InGaZnO₄ quenched into the amorphous state at 270 K ps⁻¹, 12 O atoms (those within 4 Å of the defect) at an O vacancy holding one H (charge -1; as H on metal; the missing O was bonded to 1 In, 1 Ga and 2 Zn; nearest metals Ga at 1.9 Å, In at 2.2 Å, Zn at 2.2 Å, Zn at 2.7 Å and Zn at 3.6 Å) | r2SCAN meta-GGA (remark: not checked against measurements; a learned potential made the glass; it may ionize in a larger cell; metals trap two of the electrons, and in HSE06 such forms are almost never as stable as charge +1; without the cell's charged background, about 0.2 eV higher per unit of positive charge) | mean initial-state O 1s binding-energy shift (relative to the same atoms without the defect) -0.02 eV
gas-phase reaction iPr-dad → CH3CH(CH3)NCHCHNCHCH3 + CH3, iPr-dad: 1,4-diisopropyl-1,4-diazabutadiene | a collision-limit estimate on CCSD(T)//PBE0-D3(BJ) with Lindemann falloff (remark: not checked against measurements) | log10 of an upper bound on the rate constant in s⁻¹ (300 °C, in 100 Pa of N2) -7.5
Σ7 (321)[-111] symmetric tilt grain boundary in fcc Ir | r2SCAN meta-GGA | radius of the largest interstitial hole, to the nearest nucleus 2.17 Å
barium-doped Hf₀.₅Zr₀.₅O₂ in the polar Pca2_1 phase, Ba on 3.12% of cation sites with compensating V_O on 1.56% of O sites, (001) film, -1% biaxial strain, one Zr₁₆Hf₁₅BaO₆₃ SQS | r2SCAN+rVV10 | effective coordination number of Ba 7.0 | mean bond length of Ba 2.588 Å | effective coordination number of Hf 6.7 | mean bond length of Hf 2.122 Å | effective coordination number of Zr 6.6 | mean bond length of Zr 2.136 Å
amorphous In-Ga-Zn-O (In:Ga:Zn = 1:1:2), Zn atom (bonded to 4 O; 3.72 Å from the defect) at interstitial H (charge -1; as a hydroxyl; nearest metals Zn at 2.4 Å, Zn at 2.5 Å, Zn at 2.6 Å, In at 2.8 Å and Zn at 3.1 Å) | LAK on r2SCAN geometries (remark: such values missed their lab check; a learned potential made the glass; it may ionize in a larger cell; metals trap two of the electrons, and in HSE06 such forms are almost never as stable as charge +1) | quadrupole coupling C_Q of ⁶⁷Zn -13.8 MHz
Zr₅AgSb₃ in P6₃/mcm, r²SCAN geometry | HSE06 + Boltzmann transport with a constant mean free path (remark: the same calculation in r2SCAN missed its lab check; so anisotropic that a polycrystal's value can lie far from the mean) | apparent carrier density from the size of the mean Hall coefficient at 295 K 0.563 ×10²² cm⁻³ | Hall mobility at 295 K per nm of mean free path 4.12 cm²/(V s)
inward diffusion of O at the Al-terminated γ-TiAl(110) surface, indices of the four-atom cell, 1.5 O atoms/nm², from its most stable site up to 2.15 Å deep to that 2.15 to 5 Å deep | r2SCAN+rVV10 on rescaled rev-vdW-DF2 geometries (remark: not checked against measurements; the slab may have a lower magnetic state) | overall barrier (without zero-point energy) 1.52 eV
Ir_4 on TiN(111) whose next N layer is fully replaced by NH, lowest in energy among the heaped or upright isomers | r2SCAN+rVV10 (remark: an idealized termination) | shortest Ir-Ir distance within the cluster 2.39 Å | shortest distance to a surface N atom 2.00 Å | net Bader charge on the cluster 0.13 e | net Hirshfeld spin moment on the cluster 0.0 μB | adhesion energy against the free cluster frozen in this shape (positive if bound) 4.79 eV
O vacancy near the interface of SiO₂ on Si₃N₄, z = 5.1 Å into a-SiO₂ (z = 0 at interface 1), bonding neighbors: 2 Si | HSE06 hybrid DFT (remark: one site in one model) | net spin moment (charge state +2) 0.00 μB | shortest distance across the vacancy, Si-Si (charge state +2) 5.27 Å
amorphous Al2O3 between TiN(001) electrodes with 5.2 more O per nm², Al atom (bonded to 4 O at 1.72 to 1.92 Å; 2.7 Å from the defect's centre; 5.3 Å into the amorphous Al2O3 from the electrode's outer plane) at an O vacancy (3.8 Å into the amorphous Al2O3 from the electrode's outer plane) in a stack | PBEsol ΔSCF on r2SCAN geometries (remark: atoms' shifts narrowly missed their lab check; one small model of the interface; the stack has a lower, rebuilt form; the oxide's binding energies are probably too high) | core-level Al 2p binding energy (from the Fermi level, calibrated to one measured line) 75.14 eV
NH2 on Se's site in free-standing monolayer 2H-WSe2 | HSE06 hybrid DFT (remark: a charge is only barely stable; such values missed their lab check) | transition level above valence band (0/-1) 2.05 eV | transition level below conduction band (0/-1) 0.02 eV | transition level relative to the vacuum level (0/-1) -3.42 eV
gaseous Rh(EtCp)(chd), 10 Pa in 100 Pa of N2, chd: 1,3-cyclohexadiene | unimolecular rate theory on ωB97M-V//PBE0-D3(BJ) (remark: this method missed its lab check on main-group rates; faster routes may be missing; the fastest channel needs a change of spin, so may be far slower; unsure, as CCSD(T) disagrees) | log10 of an upper bound on the total one-step unimolecular decomposition rate in s⁻¹ (100 °C) -22.3 | log10 of an upper bound on the total one-step unimolecular decomposition rate in s⁻¹ (200 °C) -13.1 | log10 of an upper bound on the total one-step unimolecular decomposition rate in s⁻¹ (300 °C) -7.1 | log10 of an upper bound on the total one-step unimolecular decomposition rate in s⁻¹ (400 °C) -2.9 | temperature at which an upper bound on the total one-step unimolecular decomposition rate reaches 0.01 s⁻¹ 425 °C